With DFT (r2SCAN), we obtain for pyrochlore Bi2Sn2O7 (space group Fd-3m) (-1% biaxial strain in the (110) plane) a volume of 13.5 A^3/atom.
Calculations on C8H14O6Se2 (space group #2) with HSE06+D3 yield a volume of 9.4 A^3/atom.
Calculations on GaHgLa (space group #194) with DFT (PBEsol) yield a volume of 24.4 A^3/atom.
Calculations on Mo5Ge3 (space group #140) (ε_[110] = -2.25%, uniaxial) with DFT (r2SCAN) yield a volume of 14.9 A^3/atom.
Calculations on HgPb4Se2Te3 (space group #107) with DFT (PBEsol) yield a volume of 30.2 A^3/atom.
With DFT (LDA), we obtain for Mg4RbAs3 (space group #123) a volume of 24.8 A^3/atom.
Calculations on Hg2MgS3 (space group #8) (chemically ordered, Cm) with SCAN+rVV10 yield a volume of 24.4 A^3/atom.
Calculations on ordered Si0.5Ge0.5C (space group #156) (under 8 GPa pressure) with GFN1-xTB (tight binding) yield a volume of 11.3 A^3/atom.